| compound | symmetry | theory | result | observed |
|---|---|---|---|---|
| LiK2BO3 | C2, no. 5 | r²SCAN | E_hull 0.0 meV/atom; cohesive energy Ec 4.80 eV atom⁻¹; ρ 2.53 g/cc | density = 2.5 g/cm³ (single crystal, calculated from the measured cell, X-ray diffraction) |
| PtSeS | P3m1 | r²SCAN+rVV10 | E_hull 11 meV/atom; cohesive energy Ec 4.40 eV atom⁻¹; ρ 8.55 g/cc; E_form (SOC) -0.430 eV atom⁻¹ | - |
| slaked lime | P-3m1, no. 164 | r²SCAN+rVV10 | E_hull 0.0 meV/atom; cohesive energy Ec 4.57 eV atom⁻¹; ρ 2.34 g/cc | cohesive energy = 2097.9 kJ/mol, or 4.3487 eV per atom (298.15 K, enthalpy of atomisation at 298 K), density = 2.2 g/cm³ (hexagonal) |
| Ag5F7 (silver fluoride) | P-1, no. 2 | r²SCAN | E_hull 2 meV/atom; cohesive energy Ec 2.96 eV atom⁻¹; ρ 6.47 g/cc | - |
| CdCu2SiTeS3 | Cm, no. 8 | r²SCAN | E_hull 58 meV/atom; cohesive energy Ec 3.58 eV atom⁻¹; ρ 4.83 g/cc; E_form (SOC) -0.498 eV atom⁻¹ | - |
| Sc2O5Se | P21/c, no. 14 | r²SCAN | E_hull 0.0 meV/atom; cohesive energy Ec 5.85 eV atom⁻¹; ρ 3.84 g/cc | - |
| Sr3SbBO3 | P63/mmc, no. 194 | r²SCAN | E_hull 0.0 meV/atom; cohesive energy Ec 5.42 eV atom⁻¹; ρ 4.35 g/cc; E_form (SOC) -2.586 eV atom⁻¹ | - |
| HgZnS2 (mercury zinc sulfide) | P-4m2, no. 115 | r²SCAN | E_hull 34 meV/atom; cohesive energy Ec 2.54 eV atom⁻¹; ρ 6.07 g/cc; E_form (SOC) -0.586 eV atom⁻¹ | - |